DFT results

Within r²SCAN+rVV10, HgAu2SiTe4 (I222) is found to have a bulk modulus of 23 GPa.

hexagonal Na₂PtP (No. 194) was studied in r2SCAN, where its bulk modulus equals 45 GPa.

Within r2SCAN, CuNi4O5 (I4/m) is found to have a bulk modulus of 211 GPa.

Within r²SCAN+rVV10, tetragonal Ca₂Eu₃Br₄F₆ (No. 107) is found to have a bulk modulus of 46 GPa.